Calculated properties

Calculations on Ta substituting for Nb (site 3 of 4) in Nb4IrPd3Si4 (space group Pm) (1 in 8) with r2SCAN+SOC (remark: doubtful: it includes the strain energy of another functional's geometry) yield a substitutional energy of 0.24 eV.